Simulation summary

PBEsol ΔSCF on r²SCAN+rVV10 geometries gives a surface Si atom (bonded to 3 N, and to C of the adsorbate; 0.3 Å below the adsorbate-free surface's top heavy atom) beside intact adsorbed acetylacetone (enol) on bare β-Si3N4 (0001) surface (areal coverage of 0.67 per square nanometer) (remark: its lab check passed, but had no case like this; the surface is metastable, as it has a lower form; at best metastable, as a reacted form is lower) a core-level Si 2p3/2 binding energy (from the vacuum level of the adsorbate-free surface, calibrated to one measured line) of 106.69 eV and a core-level Si 2p3/2 binding-energy shift (relative to the substrate's own line) of -0.03 eV.

HSE06 on r²SCAN+rVV10 geometries predicts that the polar Pca2₁ phase of Hf0.5Zr0.5O2 with 3.12 cat.% Ca and compensating vacancies on 1.56% of O sites ((001) epitaxial film, biaxial strain of 0%, alloy modelled by one Zr16Hf15CaO63 SQS, spatially uniform switching via a tetragonal structure) has a calculated band gap (at the transition state) of 5.5 eV.

LAK gives CoPdP in P4/nmm (r²SCAN geometry) a ballistic conductance per area (across the (001) plane) of 0.224 ×10¹⁵ S/m², a ballistic conductance per area (across the (100) plane) of 0.237 ×10¹⁵ S/m², a ballistic conductance per area (across the (110) plane) of 0.221 ×10¹⁵ S/m², a ballistic conductance per area (across the (101) plane) of 0.237 ×10¹⁵ S/m² and a ballistic conductance per area (across the (111) plane) of 0.223 ×10¹⁵ S/m².

PBEsol ΔSCF on r²SCAN+rVV10 geometries predicts that a C atom (bonded to H and 2 C, and to 2 W of the surface; one of 2 alike) of intact adsorbed thiophene on uncovered (110) face of tungsten (areal coverage of 0.88 per square nanometer) (remark: its lab check passed, but had no case like this; at best metastable, as a reacted form is lower) has a core-level C 1s binding energy (from the Fermi level, calibrated to one measured line) of 284.51 eV.

DFT-r2SCAN predicts that an In atom (bonded to 6 O; 3.98 Å from the defect) at an O vacancy holding two H (charge +2; as one H on metal and a hydroxyl; the missing O was bonded to 2 In and 2 Zn; nearest metals Zn at 1.7 Å, Zn at 1.9 Å, In at 2.9 Å, In at 3.4 Å and Ga at 3.5 Å) in melt-quenched amorphous InGaZnO4 (quench rate 270 K/ps) (remark: not checked against measurements; a learned potential made the glass; includes a lasting rearrangement of the glass; without the cell's charged background, about 0.2 eV higher per unit of positive charge; with the core hole its sign may differ) has an initial-state In 1s binding-energy shift (relative to its element's mean in the defect-free film) of -0.36 eV and an initial-state In 1s binding-energy shift (relative to the same atom without the defect) of -0.09 eV.

transition-state theory on rev-vdW-DF2//r²SCAN+rVV10 predicts that the reaction [C5H4N]* + Mo(PhEt)2 → [C5H4N]Mo(PhEt)* + PhEt (Mo(PhEt)2 = bis(ethylbenzene)molybdenum) at a full inhibitor layer of pyridine (bound by pyridine → C5H4N* + ½ H2; 4.6 per nm²) on clean (110) facet of Mo (1.54 nm² periodic slab, gas held at 10 Pa) (remark: not checked against measurements; a structure isn't fully relaxed; from a constrained structure, not a true saddle; with estimated vibrations) has a log10 of the rate constant of the reaction from the adsorbed state in s⁻¹ (250 °C) of -15.2.

r²SCAN+rVV10 gives an inhibitor layer of (dimethylamino)trimethylsilane (bound by SiMe3(NMe2) + H* → SiC3H9* + C2H7N) on wurtzite ZnO(0001) surface hydroxylated with 5.6 OH/nm² at bridging sites (in-plane cell area 1.44 nm², areal density of 0.7 molecules/nm²) (remark: this layer may not form) a fraction of the surface covered by the molecules' van der Waals spheres of 0.22, a diameter of the widest opening of 7.7 Å and a mean height of the molecules' top atoms above the surface of 3.6 Å.

PBEsol on r²SCAN+rVV10 geometries predicts that perovskite SrTiO3:Ba (1 Ba_Sr per 4 f.u.) ((001) film clamped to the lattice of SrVO3, space group Cmm2, pseudocubic axes a ≤ b) (remark: this method missed its lab check; for one orientation of the dopants) has an optical permittivity along a of 6.20, an optical permittivity along b of 6.15 and an optical permittivity along c of 5.39.

DFT-HSE06 gives a B interstitial defect (B(i)) in monoclinic HfO2 in P2_1/c (spin state with total moment 0 μB for defect charge +1 and 1 μB for defect charge 0) (remark: one charge is never the lowest (negative U)) a transition level above valence band (+1/0) of 5.02 eV and a transition level below conduction band (+1/0) of 0.70 eV.

ωB97M-V//ωB97X-D3(BJ) gives the gas-phase ion-pair formation e⁻ + Ru(CO)3(NCMe) → Ru(CO)3⁻ + MeCN⁺ + e⁻ (NCMe: acetonitrile) (remark: not checked against measurements) a thermochemical threshold energy at 0 K of 11.63 eV.

ωB97M-V//ωB97X-D3(BJ) gives the gas-phase dissociation Si(vinyl)F3⁻ → Si(vinyl)F2⁻ + F (remark: not checked against measurements; the ion is at best metastable; a dipole-bound anion wouldn't show in this basis) a dissociation energy at 0 K of 5.04 eV.

ωB97M-V/SMD//B3LYP-D4 predicts that the aqueous oxidation of the Si-Sb bond of SiH2(OH)-SbH2 (a cluster model of antimony-doped silicon) by HO2⁻ (3 additional explicit water molecules, 1 M etchant, stepwise oxidation) (remark: this method missed its lab check) has a Gibbs energy barrier at 25 °C (largest rise from the reactants or any minimum reached first) of 32.3 kJ/mol, a log10 of the Eyring rate per bond in s⁻¹ (25 °C, 1 mol/L of etchant) of 7.1 and a log10 of the second-order Eyring rate constant per bond in L mol⁻¹ s⁻¹ (25 °C, dilute limit) of 8.9.

r²SCAN+rVV10 predicts that butyl(dimethylamino)dimethylsilane adsorbed on amorphous Al2O3 with 7.2 OH per nm² (2.22 nm² cell) (remark: one patch of a glass that a learned potential made; the slab has a lower form) has a change in the cell's dipole moment on adsorption (positive if its positive end points outward) of 0.56 e Å, a zero-point correction to the adsorption energy of 0.14 eV and a harmonic entropy of adsorption (250 °C, 1 bar) of -247 J/(mol K).

DFT-r2SCAN gives an In atom (with a share of the trapped electrons; neighbours O at 2.10, 2.20, 2.23 and 2.45 Å; nearest metal In at 2.93 Å; 1.74 Å from the defect) at an O vacancy holding one H (charge -1; as H on metal; the missing O was bonded to 3 In; nearest metals In at 1.7 Å, In at 1.9 Å, In at 2.4 Å, Ga at 3.4 Å and In at 3.4 Å) in amorphous ternary oxide containing indium and gallium in a mole ratio of 1 to 1 (remark: not checked against measurements; a learned potential made the glass; metals trap two of the electrons, and in HSE06 such forms are almost never as stable as charge +1; without the cell's charged background, about 0.2 eV higher per unit of positive charge; with the core hole its sign may differ) an initial-state In 1s binding-energy shift (relative to its element's mean in the defect-free film) of 0.37 eV and an initial-state In 1s binding-energy shift (relative to the same atom without the defect) of 0.46 eV.

LAK on r²SCAN geometries predicts that an O atom (bonded to 2 In and 1 Ga; 3.85 Å from the defect) at an O vacancy (charge 0; the missing O was bonded to 1 Ga and 2 Zn; nearest metals Ga at 1.6 Å, Zn at 1.6 Å, Zn at 2.8 Å, Zn at 3.0 Å and Zn at 3.3 Å) in amorphous In-Ga-Zn oxide (In:Ga:Zn = 2:1:1) (remark: such values missed their lab check; a learned potential made the glass) has a quadrupole coupling C_Q of ¹⁷O of 4.66 MHz.

r²SCAN on HSE06 geometries gives the F-O pair (F(C)–O(i)) in 4H-SiC in P6_3mc (4H, k site of the C sublattice, charge state 0 with S = 1/2, near-Cs symmetry) (remark: probably depends on the cell's size) a net spin on all the C atoms of 0.19 electrons, a net spin on all the F atoms of 0.02 electrons, a net spin on all the O atoms of 0.02 electrons and a net spin on all the Si atoms of 0.77 electrons.

ωB97M-V//ωB97X-D3(BJ) predicts that gaseous Hf(vinyl)4 (name: tetravinylhafnium) has a Hf 5d share of the extra electron's orbital in the relaxed anion of 54 %, a C 2p share of the extra electron's orbital in the relaxed anion of 40 %, a share of the extra electron's orbital in the relaxed anion that lies outside the free atoms' occupied shells of 5 % and a root-mean-square radius of the extra electron's orbital in the relaxed anion of 2.5 Å.

ωB97M-V//ωB97X-D3(BJ) gives the gas-phase ion-pair formation e⁻ + Si(NMe2)(OEt) → Si(OEt)⁺ + NMe2⁻ + e⁻ (remark: not checked against measurements) a thermochemical threshold energy at 0 K of 9.44 eV.

r²SCAN + spin-orbit coupling + Boltzmann transport with a constant relaxation time gives B20 PtGa (r²SCAN geometry) (remark: the same calculation in r2SCAN missed its lab check on Hall coefficients for a constant mean free path) an ordinary weak-field Hall coefficient at 295 K (negative if electron-like) of 6.06 ×10⁻¹⁰ m³/C.

r²SCAN+rVV10 predicts that the previously adsorbate-free (10-10) face of AlN loaded with 1.1 HCl per square nanometer (periodic surface cell, 0.93 nm² in area) has a mean Bader charge before the modification (surface N bonded to 1 H of the added atoms) of -2.42 e, a mean Bader charge after the modification (surface N bonded to 1 H of the added atoms) of -2.05 e, a mean length of the intact back bonds to Al before the modification (surface N bonded to 1 H of the added atoms) of 1.804 Å and a mean length of the intact back bonds to Al after the modification (surface N bonded to 1 H of the added atoms) of 1.891 Å.

DFT-r2SCAN predicts that wurtzite Al0.67Sc0.33N with 4.17% Mg on the cation sublattice and 4.17% O on the anion sublattice (unstressed single-domain crystal, disorder represented by a single Al30Sc16Mg2N46O2 quasirandom cell) (remark: not checked against measurements) has an elastic constant C11 of 304 GPa, an elastic constant C12 of 148 GPa, an elastic constant C13 of 131 GPa, an elastic constant C33 of 190 GPa and an elastic constant C44 of 103 GPa.

optB88-vdW//rev-vdW-DF2 predicts that TiI4/C54-TiSi2(111) (Si-terminated, Si precoverage 8.8 nm⁻²) (slab area 1.36 × 10⁻¹⁴ cm² per cell) (remark: the same calculation in rev-vdW-DF2 missed its lab check on clean surfaces) has an adsorption energy (negative if bound) of -1.03 eV.

HSE06 ΔSCF predicts that an In atom (bonded to 5 O at 2.09 to 2.21 Å; 2.5 Å from the defect's centre; 3.7 Å into the amorphous InGaZnO4 from the interface) at interstitial H (charge +1; 5.8 Å into the amorphous InGaZnO4 from the interface) in a stack of a-HfO2-coated a-InGaZnO4 (remark: atoms' shifts narrowly missed their lab check; one small model of the interface; includes a wider rearrangement of the stack) has a core-level In 3d binding-energy shift (relative to the same atom without the defect) of 0.38 eV.

ωB97X-D3(BJ) gives the MoO2Cl2 + SiH4 → MoO2(SiH3)Cl + HCl silylation transition state in the gas phase (on the singlet surface) a H-Cl distance (forming bond) of 1.45 Å and a H-Cl Mayer bond order (forming bond) of 0.55.

PBEsol ΔSCF on r²SCAN geometries predicts that the S-Sn pair (SSi–SnSi) in diamond cubic Si (charge 0, atom: S with 3 Si at 2.43 to 2.45 Å and 1 Sn at 2.63 Å, part of the defect) (remark: such values missed their lab check, which had only other elements; one k-point can split like atoms by about 0.3 eV; less sure, as charge may have moved towards the hole) has a core-level S 2p binding-energy shift (relative to S on Si's site at charge 0) of -0.12 eV.

DFT-PBEsol predicts that In,Nb-codoped polar orthorhombic Hf0.5Zr0.5O2 (Pca2₁) with 12.5% In and 12.5% Nb on the cation sites (unstressed, one Hf12Zr12In4Nb4O64 SQS, uniform polarization inversion, polar → tetragonal → reversed polar) (remark: not checked against measurements) has a switching barrier of 48.4 meV per formula unit, an energy of the reversed state relative to the start, with the dopants left in place of -0.8 meV per formula unit and a spontaneous polarization (half the charge switched along c) of 53.4 μC/cm².

PBEsol + Kubo-Greenwood predicts that amorphous Os2Al3 (melt-quenched, atoms at rest) (remark: the same calculation in r2SCAN missed its lab check on glasses; the true value may be far higher, owing to localization; a learned potential made the glass) has a residual resistivity of 294 μΩ cm.

r²SCAN-D4/SMD//B3LYP-D4 with no outer waters predicts that the aqueous conversion of [Hg(C3H4N2)(OH)(H2O)]⁺ (T-shaped, singlet, ligand bound by 1 ring N, protonated at ring N) to [Hg(C3H4N2)(OH)]⁺ (linear, singlet, ligand bound by 1 ring N, protonated at ring N) (balanced by liquid water; ligand, in any protonation state: imidazole) (remark: not checked against measurements) has a standard Gibbs energy change at 25 °C of -1.7 kJ/mol.

scalar-relativistic r²SCAN gives an isolated neutral B–Tc atom pair (b = 0 trajectory on the lowest electronic state found, as a function of relative translational energy) (remark: not checked against measurements) a distance of closest approach (at 300 eV) of 0.578 Å, a distance of closest approach (at 1000 eV) of 0.3797 Å and a distance of closest approach (at 3000 eV) of 0.2383 Å.

collision-limit rate theory on r²SCAN-D4//ωB97X-D3(BJ) predicts that the vapor-phase conversion of Ni(PF3)3 into NiH(SiHCl2)(PF3)3 via SiH2Cl2 oxidative addition (remark: the same calculation in ωB97M-V missed its lab check on rates; no saddle was found, and the real rate may be far lower; may be far slower at low pressure; the bond is only partly broken in the product) has a log10 of an upper bound on the rate constant in cm³ molecule⁻¹ s⁻¹ (100 °C, high-pressure limit) of -9.6, a log10 of an upper bound on the rate constant in cm³ molecule⁻¹ s⁻¹ (200 °C, high-pressure limit) of -9.5, a log10 of an upper bound on the rate constant in cm³ molecule⁻¹ s⁻¹ (300 °C, high-pressure limit) of -9.5 and a log10 of an upper bound on the rate constant in cm³ molecule⁻¹ s⁻¹ (400 °C, high-pressure limit) of -9.5.

transition-state theory on CCSD(T)//PBE0-D3(BJ) with Lindemann falloff gives the gas-phase reaction Al(C2H5)I2 → AlHI2 + C2H4 (remark: the same calculation in ωB97M-V missed its lab check on main-group rates) a log10 of the rate constant in s⁻¹ (300 °C, in 100 Pa of N2) of -1.3.

DFT-r2SCAN gives Cu in Fm-3m (in shear on (110) along [001], other stresses relaxed) (remark: past the first instability in r2SCAN) a lowest phonon frequency (over a small supercell's wavevectors without the translations, negative if imaginary, at 21% shear strain) of -1.04 THz and a lowest phonon frequency (over a small supercell's wavevectors without the translations, negative if imaginary, at 24.5% shear strain) of -1.81 THz.